First-principles data

Crystal & Symmetry & Case & Theory & Remark & Result \\
\hline
cubic W & Im$\bar{3}$m & beryllium diffusing by the vacancy mechanism, on the W sublattice, in a pair with one W vacancy & RPBE on r²SCAN geometries & not checked against measurements & migration barrier in all three dimensions 1.67 eV; maximum saddle-point energy of the dopant-moving jumps, with the lowest dopant–vacancy pair as zero 0.27 eV; solute–vacancy binding energy (positive = attractive) 0.04 eV \\
IrSi & Pnma & Nb migration by the vacancy mechanism, on Ir's site, paired with a vacancy of Ir, axes b < a < c & optB86b-vdW on r²SCAN geometries & not checked against measurements; an upper bound; activation energies built on it missed their lab check & diffusion barrier along [010] 2.86 eV; upper-bound migration barrier for diffusion in the (001) plane 3.34 eV; upper bound on the barrier to 3D long-range migration, E$_m$ 3.34 eV; maximum saddle-point energy of the dopant-moving jumps, with the lowest dopant–vacancy pair as zero 2.78 eV \\
diffusion of the pair of substitutional Mo and a vacancy on Ni sites along the Σ5 (310)[001] symmetric tilt grain boundary in CsCl-type NiAl & - & - & RPBE & not checked against measurements; a path might leave an antisite behind; may depend on the cell's width; a lower path may exist & diffusion barrier along [1$\bar{3}$0] 3.68 eV; migration barrier along the easiest direction, referenced to bulk -0.23 eV; migration barrier in the easiest direction minus the bulk's, plus the segregation energy -1.14 eV \\
cubic RuSi & Pm$\bar{3}$m & iridium diffusing by the vacancy mechanism, on the Si sublattice, in a pair with one Si vacancy & DFT-r2SCAN & not checked against measurements; an upper bound; activation energies built on it missed their lab check & migration barrier in all three dimensions 1.99 eV; maximum saddle-point energy of the dopant-moving jumps, with the lowest dopant–vacancy pair as zero 1.70 eV \\
cubic Al$_2$Au & Fm$\bar{3}$m & cobalt diffusing by the vacancy mechanism, on the Al sublattice, in a pair with one Al vacancy & DFT-r2SCAN & not checked against measurements; activation energies built on it missed their lab check & migration barrier in all three dimensions 1.11 eV; maximum saddle-point energy of the dopant-moving jumps, with the lowest dopant–vacancy pair as zero 1.07 eV \\
diffusion of the pair of substitutional As and a vacancy on Si sites in bulk tetragonal WSi2 & - & - & RPBE & the same calculation in r2SCAN missed its lab check & barrier to migration 0.91 eV \\
argutite (GeO$_2$) & - & tantalum interstitial migration, path: the lowest for long-range travel along one line, charge +3 & DFT-r2SCAN & not checked against measurements & activation barrier for hopping 2.90 eV \\
hexagonal NbN & P$\bar{6}$m2 & chromium interstitial migration & DFT-r2SCAN & not checked against measurements & migration barrier in all three dimensions 2.77 eV; solution energy at the highest saddle point, relative to bulk Cr 10.59 eV \\
diffusion of the Ni vacancy along the coincidence interface of Si-terminated NiSi2(111) with N-terminated TiN(111) & - & 7:12 coincidence cell, rotation angle 10.9°, TiN strained by -2.8% and -2.8% & RPBE & the same calculation in r2SCAN missed its lab check; an idealized interface & diffusion barrier along [$\bar{1}$01] 2.05 eV; diffusion barrier along [1$\bar{2}$1] 2.05 eV; migration barrier along the easiest direction, referenced to bulk 0.21 eV; migration barrier in the easiest direction minus the bulk's, plus the segregation energy -1.26 eV \\
hexagonal TaN & P$\bar{6}$2m & chromium interstitial migration & RPBE on r²SCAN geometries & not checked against measurements; a lower path may be missing & diffusion barrier along [001] 1.23 eV; migration barrier in all three dimensions 1.35 eV \\
diffusion of the pair of substitutional Cl and a vacancy on Ti sites along the (011) twin boundary in C54 TiSi2 & - & lattice parameters labelled so that a < b < c & RPBE & not checked against measurements; the defect's lowest form includes an antisite, and might come apart & diffusion barrier along [01$\bar{1}$] 2.91 eV \\
diffusion of the pair of substitutional Cl and a vacancy on Rh sites in bulk CsCl-type RhAl & - & - & DFT-r2SCAN & not checked against measurements & barrier to migration 3.82 eV \\
θ-Al2O3 & C2/m & Ca migration by the vacancy mechanism, path: the lowest for long-range travel along one line, on Al's site, paired with a vacancy of Al, charge -4 & DFT-PBEsol & depends on the cell's size; not checked against measurements & activation barrier for hopping 3.10 eV \\
cubic Al & Fm$\bar{3}$m & yttrium diffusing by the vacancy mechanism, on the Al sublattice, in a pair with one Al vacancy & optB86b-vdW on r²SCAN geometries & not checked against measurements & migration barrier in all three dimensions 0.41 eV; maximum saddle-point energy of the dopant-moving jumps, with the lowest dopant–vacancy pair as zero 0.35 eV; solute–vacancy binding energy (positive = attractive) 0.11 eV \\
hexagonal WC & P$\bar{6}$m2 & cadmium diffusing by the vacancy mechanism, on the C sublattice, in a pair with one C vacancy & PBEsol on r²SCAN geometries & not checked against measurements; an upper bound; activation energies built on it missed their lab check & migration energy in the (001) plane 3.01 eV; upper bound on the barrier to 3D long-range migration, E$_m$ 5.01 eV; maximum saddle-point energy of the dopant-moving jumps, with the lowest dopant–vacancy pair as zero 1.71 eV \\
orthorhombic ZrSi$_2$ & Cmcm & copper diffusing by the vacancy mechanism, on Si's site, paired with a Si vacancy, axes c < a < b & RPBE on r²SCAN geometries & not checked against measurements; activation energies built on it missed their lab check & diffusion barrier along [001] 1.06 eV; upper-bound migration barrier for diffusion in the (010) plane 1.12 eV; upper bound on the barrier to 3D long-range migration, E$_m$ 1.76 eV; maximum saddle-point energy of the dopant-moving jumps, with the lowest dopant–vacancy pair as zero 1.06 eV \\
Re & P63/mmc & Rh migration by the vacancy mechanism, on Re's site, paired with a vacancy of Re & DFT-r2SCAN & not checked against measurements & migration barrier in all three dimensions 2.10 eV; maximum saddle-point energy of the dopant-moving jumps, with the lowest dopant–vacancy pair as zero 2.10 eV; solute–vacancy binding energy (positive = attractive) 0.05 eV \\
cubic AlMo$_3$ & Pm$\bar{3}$n & titanium diffusing by the vacancy mechanism, on the Mo sublattice, in a pair with one Mo vacancy & DFT-r2SCAN & not checked against measurements; an upper bound; activation energies built on it missed their lab check & migration barrier in all three dimensions 3.57 eV; maximum saddle-point energy of the dopant-moving jumps, with the lowest dopant–vacancy pair as zero 2.98 eV \\
tetragonal Al$_2$Cu & I4/mcm & cobalt diffusing by the vacancy mechanism, starting from an Co_Al–V_Al pair, whose minimum-energy arrangement puts Co on the Cu sublattice & PBEsol on r²SCAN geometries & not checked against measurements; activation energies built on it missed their lab check & migration barrier in all three dimensions 1.27 eV; maximum saddle-point energy of the dopant-moving jumps, with the lowest dopant–vacancy pair as zero 1.28 eV \\
hexagonal TiB$_2$ & P6/mmm & manganese diffusing by the vacancy mechanism, on the Ti sublattice, in a pair with one Ti vacancy & DFT-r2SCAN & not checked against measurements; activation energies built on it missed their lab check & migration energy in the (001) plane 5.52 eV; upper bound on the barrier to 3D long-range migration, E$_m$ 8.71 eV; maximum saddle-point energy of the dopant-moving jumps, with the lowest dopant–vacancy pair as zero 3.21 eV \\
hexagonal HfB$_2$ & P6/mmm & calcium diffusing by the vacancy mechanism, on the Hf sublattice, in a pair with one Hf vacancy & RPBE on r²SCAN geometries & not checked against measurements; activation energies built on it missed their lab check & migration energy in the (001) plane 6.03 eV; upper bound on the barrier to 3D long-range migration, E$_m$ 8.47 eV; maximum saddle-point energy of the dopant-moving jumps, with the lowest dopant–vacancy pair as zero 3.80 eV \\
orthorhombic Mo$_2$C & Pbcn & cadmium diffusing by the vacancy mechanism, replacing molybdenum, paired with a molybdenum vacancy, with a < c < b & RPBE on r²SCAN geometries & not checked against measurements; activation energies built on it missed their lab check & migration barrier in all three dimensions 3.11 eV; maximum saddle-point energy of the dopant-moving jumps, with the lowest dopant–vacancy pair as zero 1.10 eV \\
cubic Ta & Im$\bar{3}$m & osmium diffusing by the vacancy mechanism, on the Ta sublattice, in a pair with one Ta vacancy & PBEsol on r²SCAN geometries & not checked against measurements & migration barrier in all three dimensions 2.20 eV; maximum saddle-point energy of the dopant-moving jumps, with the lowest dopant–vacancy pair as zero 2.20 eV; solute–vacancy binding energy (positive = attractive) 0.28 eV \\
diffusion of the interstitial O along the coincidence interface of tetragonal MoSi2(110) with β-Si3N4(0001) & - & matched at 3:1 surface cells, rotated by 29.9°, Si3N4 strained by 3.1% and 2.8% & DFT-r2SCAN & this method missed its lab check; an idealized interface; some host atoms leave their sites in the lowest form & diffusion barrier along [$\bar{1}$11] 1.45 eV; migration activation energy in-plane, at right angles to [$\bar{1}$11] 1.45 eV; migration barrier along the easiest direction, referenced to bulk 0.59 eV; migration barrier in the easiest direction minus the bulk's, plus the segregation energy -3.46 eV \\